{"compound": "Mo(CH3NCH2)* → Mo* + CH3NCH2* on the Mo(321) surface", "method": "harmonic transition-state theory on RPBE//rev-vdW-DF2", "remark": "an earlier saddle may be higher", "log10 of the forward rate constant in s⁻¹ (200 °C)": 9.3, "log10 of the forward rate constant in s⁻¹ (300 °C)": 9.9, "log10 of the forward rate constant in s⁻¹ (400 °C)": 10.4, "log10 of the backward rate constant in s⁻¹ (300 °C, per site at unit coverages)": 10.7}
{"compound": "the reaction NiCp2* → Ni(cyclo[CCHCHCHCH])(Cp)* + H* on Ni/Si-terminated NiSi(111) precovered with 2.6 Si per nm²", "system": "1.54 nm² cell", "method": "harmonic transition-state theory on optB88-vdW//rev-vdW-DF2", "remark": "the same calculation in rev-vdW-DF2 missed its lab check on clean surfaces' barriers; may be too fast, as any rise to the separated fragments isn't counted", "log10 of the forward rate constant in s⁻¹ (200 °C)": 3.6, "log10 of the forward rate constant in s⁻¹ (300 °C)": 5.5, "log10 of the forward rate constant in s⁻¹ (400 °C)": 6.8, "log10 of the reaction probability per collision from the gas (300 °C)": -0.2}
{"compound": "the reaction CCHCHCHO* + O* → CCHCHCO* + OH* on Ru(10-11)", "method": "harmonic transition-state theory on rev-vdW-DF2", "remark": "this method missed its lab check on barriers", "log10 of the forward rate constant in s⁻¹ (200 °C, per site at unit coverages)": -0.9, "log10 of the forward rate constant in s⁻¹ (300 °C, per site at unit coverages)": 1.6, "log10 of the forward rate constant in s⁻¹ (400 °C, per site at unit coverages)": 3.3, "log10 of the backward rate constant in s⁻¹ (300 °C, per site at unit coverages)": 2.6}
{"compound": "reaction Ti(N(CH3)2)2* → Ti(N(CH3)2)* + N(CH3)2* on Si/Ti-terminated C54-TiSi2(131) (axes a < b < c)", "method": "harmonic transition-state theory on r2SCAN+rVV10//rev-vdW-DF2", "remark": "the same calculation in rev-vdW-DF2 missed its lab check on barriers", "log10 of the forward rate constant in s⁻¹ (200 °C)": -7.6, "log10 of the forward rate constant in s⁻¹ (300 °C)": -4.0, "log10 of the forward rate constant in s⁻¹ (400 °C)": -1.5, "log10 of the backward rate constant in s⁻¹ (300 °C, per site at unit coverages)": 5.8}
{"compound": "the reaction AlClF2* → AlClF* + F* on Al-terminated Al3Ta(110)", "method": "harmonic transition-state theory on RPBE//rev-vdW-DF2", "log10 of the forward rate constant in s⁻¹ (200 °C)": 5.4, "log10 of the forward rate constant in s⁻¹ (300 °C)": 6.8, "log10 of the forward rate constant in s⁻¹ (400 °C)": 7.7, "log10 of the backward rate constant in s⁻¹ (300 °C, per site at unit coverages)": 12.6, "log10 of the reaction probability per collision from the gas (300 °C)": 0.0}
{"compound": "Al(CH2CHCH2)(a) → Al(a) + CH2CHCH2(a) on the (110) face of CoAl exposing both Al and Co", "method": "harmonic transition-state theory on optB88-vdW//rev-vdW-DF2", "remark": "the same calculation in rev-vdW-DF2 missed its lab check on barriers", "log10 of the forward rate constant in s⁻¹ (200 °C)": 5.5, "log10 of the forward rate constant in s⁻¹ (300 °C)": 6.9, "log10 of the forward rate constant in s⁻¹ (400 °C)": 8.0, "log10 of the backward rate constant in s⁻¹ (300 °C, per site at unit coverages)": 7.7}
{"compound": "elementary step RuH2(PF3)4(ads) + H(ads) → RuH(PF3)4(ads) + H2(ads) on the Al-terminated (100) surface of RuAl", "method": "harmonic transition-state theory on rev-vdW-DF2", "remark": "this method missed its lab check on barriers", "log10 of the forward rate constant in s⁻¹ (200 °C, per site at unit coverages)": 12.1, "log10 of the forward rate constant in s⁻¹ (300 °C, per site at unit coverages)": 12.1, "log10 of the forward rate constant in s⁻¹ (400 °C, per site at unit coverages)": 12.2, "log10 of the backward rate constant in s⁻¹ (300 °C, per site at unit coverages)": 2.2}
{"compound": "Langmuir–Hinshelwood step Al(CH3CH(CH2)CH3)3* + TiI4* → Al(CH3CH(CH2)CH3)3I* + TiI3* on the Al-terminated Al3Ti(110) slab", "method": "harmonic transition-state theory on optB88-vdW//rev-vdW-DF2", "remark": "the same calculation in rev-vdW-DF2 missed its lab check on barriers", "log10 of the forward rate constant in s⁻¹ (200 °C, per site at unit coverages)": 12.1, "log10 of the forward rate constant in s⁻¹ (300 °C, per site at unit coverages)": 12.3, "log10 of the forward rate constant in s⁻¹ (400 °C, per site at unit coverages)": 12.4, "log10 of the backward rate constant in s⁻¹ (300 °C, per site at unit coverages)": 10.3}